Simulation summary

## reaction 2 Co(acac)3(g) + 9 Al(CH3)3(g) → Co2Al9(s) + 9/2 CH3CHCH2(g) + 15/2 C2H4(g) + 12 CO(g) + 33/2 CH4(g), acac: acetylacetonate
ωB97M-V with measured sublimation enthalpies and rev-vdW-DF2's formation energy of the solid results
remark: this method missed its lab check
reaction enthalpy at 298 K: 5.37 eV

## reaction MoH2Cp2(g) + 1/3 NH3(g) → Mo(s) + 1/4 CH2CHCCH(g) + 3 CH3CCH(g) + 1/6 N2(g)
ωB97M-V with measured sublimation enthalpies results
remark: this method missed its lab check
reaction enthalpy at 298 K: 3.68 eV

## reaction Ni(iPr-dad)2(g) + 12 H2O2(g) → Ni(s) + 12 CO2(g) + 4 HCN(g) + 26 H2(g), iPr-dad: 1,4-diisopropyl-1,4-diazabutadiene
ωB97M-V with measured sublimation enthalpies results
remark: this method missed its lab check
reaction enthalpy at 298 K: -25.39 eV

## reaction Co(CO)4(g) + SiH3N(CH3)2(g) → CoSi(s) + CH3NCH2(g) + 4 CO(g) + 2 H2(g)
ωB97M-V with measured sublimation enthalpies and rev-vdW-DF2's formation energy of the solid results
remark: this method missed its lab check
reaction enthalpy at 298 K: 0.09 eV